Simulation summary

According to DFT (r2SCAN), Ag4Ru6O19 (space group I23) has a nearest neighbours (Ru–O) of 1.89 Å and a nearest neighbours (Ag–O) of 2.18 Å.

At the r2SCAN+U level, thortveitite-type manganese pyrophosphate shows a nearest neighbours (P–O) of 1.52 Å and a nearest neighbours (Mn–O) of 2.14 Å.